Calculated properties

Compound & Symmetry & Method & Modulus of elasticity in shear [GPa] & Elastic modulus [GPa] & Poisson's ratio ν & Theoretical density [g/cm3] & Bulk modulus [GPa] & Universal anisotropic index \\
\hline
lanthanum palladium silver silicide (La$_2$Pd$_4$AgSi$_3$) & P-4m2, #115 & DFT-r2SCAN & 28.4 & 79.2 & 0.39 & 7.81 & 122 & 0.94 \\
magnesium hafnium antimonide (MgHfSb) & P4/nmm, #129 & DFT-r2SCAN & 45.2 & 114 & 0.26 & 7.91 & 78.6 & 0.35 \\
TlBa$_2$LaCu$_2$O$_7$ & Pmm2, #25 & DFT-r2SCAN & 53.6 & 138 & 0.29 & 7.32 & 108 & 0.16 \\
AlTi4Se4S4 & F-43m & DFT-r2SCAN & 31.6 & 80.6 & 0.27 & 3.96 & 59.6 & 0.27 \\
thorium nickel hydride (ThNi$_2$H$_2$) & P6/mmm, #191 & DFT-r2SCAN & 28.0 & 78.7 & 0.41 & 10.3 & 141 & 1.2 \\
Hf2Ru12P7 & P-6 & DFT-r2SCAN & 117 & 307 & 0.30 & 10.3 & 259 & 0.22 \\
Y$_2$Si$_9$B$_{36}$C & Cm, #8 & DFT-r2SCAN & 151 & 351 & 0.16 & 2.85 & 172 & 0.15 \\
AlP$_3$N$_3$HBr$_4$Cl$_6$ & P-1, #2 & r²SCAN+rVV10 & 5.0 & 12.6 & 0.27 & 2.62 & 8.8 & 0.90 \\